Simulation summary

MACE-MPA-0 (machine-learned potential) gives Pd3InSn2 (P6/mmm) a shear modulus (Hill average) of 35.69 GPa, a Young's modulus (Hill average) of 94.32 GPa, an elastic constant C11 of 139.9 GPa, an elastic constant C12 of 64.87 GPa, an elastic constant C13 of 56.16 GPa and an elastic constant C33 of 158.3 GPa.
MACE-MPA-0 (machine-learned potential) gives Sc4ZrN (C2/c) a shear modulus (Hill average) of 44.87 GPa, a Young's modulus (Hill average) of 111.5 GPa, a Poisson's ratio (Hill average) of 0.243, a longitudinal speed of sound in a polycrystal of 5.779 km/s, a transverse speed of sound in a polycrystal of 3.367 km/s and an elastic Debye temperature of 410.1 K.
PET-OMat-S (machine-learned potential) predicts that tetragonal VSi₂ (I4/mmm, #139) (in the VGe₂ lattice) has a shear modulus (Hill average) of 84.98 GPa, a Young's modulus (Hill average) of 202.3 GPa, an elastic constant C11 of 164.6 GPa, an elastic constant C12 of 101.3 GPa, an elastic constant C13 of 55.04 GPa and an elastic constant C33 of 228.7 GPa. As measured, unstrained VSi2 (P6222) has a shear modulus of 142 GPa and a Young's modulus of 331 GPa.
DFT-PBEsol gives monoclinic BaSF (C2/m, #12) a shear modulus (Hill average) of 23.36 GPa, a Young's modulus (Hill average) of 60.52 GPa, a Poisson's ratio (Hill average) of 0.295, a longitudinal speed of sound in a polycrystal of 4.108 km/s and a transverse speed of sound in a polycrystal of 2.214 km/s.
PET-OMAD-S (machine-learned potential) predicts that trigonal NbWSi₂C₄ (P3m1, #156) has a shear modulus (Hill average) of 38.01 GPa, a Young's modulus (Hill average) of 107.6 GPa, an elastic constant C11 of 332.4 GPa, an elastic constant C12 of 125.3 GPa, an elastic constant C13 of 148.4 GPa and an elastic constant C33 of 425.5 GPa.
DFT-PBEsol gives trigonal Sc₂In₃AlN₆ (P3m1, #156) a shear modulus (Hill average) of 120.5 GPa, a Young's modulus (Hill average) of 301.4 GPa, an elastic constant C11 of 377.7 GPa, an elastic constant C12 of 127.0 GPa and an elastic constant C13 of 99.40 GPa.
DFT (LDA) gives trigonal SnPb₂S₃ (P3̄m1, #164) a shear modulus (Hill average) of 37.57 GPa, a Young's modulus (Hill average) of 94.39 GPa, an elastic constant C11 of 112.2 GPa, an elastic constant C12 of 32.18 GPa, an elastic constant C13 of 49.21 GPa and an elastic constant C33 of 95.02 GPa.
DFT-PBEsol predicts that double perovskite Cs₂NaTbCl₆ has a shear modulus (Hill average) of 11.12 GPa, a Young's modulus (Hill average) of 28.41 GPa, an elastic constant C11 of 43.39 GPa, an elastic constant C12 of 10.17 GPa, an elastic constant C44 of 8.46 GPa and a largest spin moment on one atom of 5.780 μB.